First-principles data

gold chromium oxide AuCrO₂ (R-3m) by r²SCAN (remark: not the ground state) => magnetic moment 0.8 μB/atom
intermetallic MgHfPtZn (F-43m) by PBEsol+SOC => lowest optical phonon at the zone centre (negative if imaginary) 97.36 cm⁻¹
cesium cadmium chloride Cs₃Cd₂Cl₇ (I4/mmm) by SevenNet-0 (machine-learned potential) => formation energy -1.7 eV/atom
intermetallic WMnFeAl (F-43m) by HSE => volume 12 Å³/atom